DFT results

compound; space group; case; functional; remark; result
MnFe3Pt; I4mm; -; PBEsol; -; theoretical band-gap energy 0.00 eV
HfO₂Se₂Zr; Pmm2; P = 6 GPa; HSE06@PBE; -; theoretical smallest direct gap 1.826 eV
Ga₄InNaSe₈; P4̄2m; -; BLYP; -; formation energy -0.72 eV per atom
Ag₂Co₃Mo₂; R3m; -; PBEsol; -; "electronic density of states near the Fermi level (within about 0.2 eV) 1.072 states/eV per atom; spin polarization P close to the Fermi level -26.27 %; highest spin moment of any atom 1.765 μB"
AsCd₆Cs₃P₅Rb₃; P31m; -; PET-OMat-S (machine-learned potential); -; "Voigt–Reuss–Hill shear modulus 16.64 GPa; isotropic Young's modulus in the Voigt–Reuss–Hill (VRH) scheme 40.61 GPa; C11 67.37 GPa; C12 20.55 GPa; C13 6.43 GPa; C33 33.62 GPa"
GeO₆PbTe; P6̄c2; -; DSH; -; theoretical band-gap energy 4.56 eV
C₄H₁₂Br₄FeP; F4̄3m; biaxially strained by +2% in the (001) plane; r2SCAN+D3(BJ); -; "density 2.266 g/cm³; nearest-neighbor distance averaged over all atoms 1.407 Å; shortest C–neighbor distance in the first coordination shell 1.090 Å; longest C bond length in the first coordination shell 1.090 Å; strain along the (001) plane normal -1.169 %"
Al₂Cr₃Ga₂; Cmmm; -; PET-OMat-S (machine-learned potential); -; formation energy 0.08 eV per atom
AsIn₈P₇; Fmm2; -; r2SCAN; -; "density 4.820 g/cm³; nearest-neighbor distance averaged over all atoms 2.560 Å; cell length a 8.386 Å; unit-cell parameter b 16.77 Å; length of lattice vector c 11.86 Å; mean distance d_avg of the 4 nearest atoms from the In site 2.568 Å"
CaCdHP; P6₃mc; -; SevenNet-l3i5 (machine-learned potential); -; "C44 28.12 GPa; Poisson's ratio (Hill) 0.283; polycrystalline longitudinal elastic wave velocity vl 4.714 km/s; polycrystalline transverse sound velocity 2.595 km/s; θD from elastic constants 321.3 K"
PdAgCuS4; Imma; at 1.5 GPa; PET-MAD-S 1.6 (machine-learned potential); -; volume 18.3 Å³ per atom
NiPd₂Si₄; C2/m; ε_[100] = +0.8%, uniaxial; r2SCAN; -; "longest Si bond length in the first coordination shell 2.519 Å; mean transverse strain ε_trans -0.302 %"
AlMg₂O₆V; R3; -; SevenNet-l3i5 (machine-learned potential); without LO-TO splitting; highest phonon wavenumber at q = 0 (without LO–TO splitting) 693 cm⁻¹
AlFeLa₂Se₆; Fm3̄m; -; PBEsol; -; volume 22.3 Å³ per atom
MgSeTe₃Zn₃; Amm2; -; r2SCAN; -; formation energy -0.70 eV per atom
AlBi₂In; Fdd2; -; r2SCAN; -; theoretical band-gap energy 0.00 eV
ScTe (scandium monotelluride); P6₃/mmc; -; HSE06; -; electronic density of states near the Fermi level (within about 0.2 eV) 0.426 states/eV per atom
Ni₂SSe; P4̄m2; -; N12-SX; doubtful; theoretical band-gap energy 1.19 eV
CoCuSn₂; P3̄m1; -; LDA; -; "electronic density of states near the Fermi level (within about 0.2 eV) 0.633 states/eV per atom; ⟨vF⟩ 5.650 10⁵ m/s"
Au₂F₆Ti; P3̄1m; -; PBEsol; doubtful; "mean electronic dielectric constant ε∞ 5.618; directionally averaged long-wavelength refractive index 2.370"
Sc6RuSe2; P-62m; -; MACE-MPA-0 (machine-learned potential); -; volume 20.1 Å³ per atom
BeCd₅Se₆; P3m1; -; HSE06; -; volume 27.1 Å³ per atom
Y₂WO₆ (yttrium oxytungstate); C2/m; -; PBEsol; doubtful; orientationally averaged effective hole mass (harmonic average) 2.500 mₑ
C₂N₂ (cyanogen); Pbca; -; HSE06+D3; -; longest N bond length in the first coordination shell 1.153 Å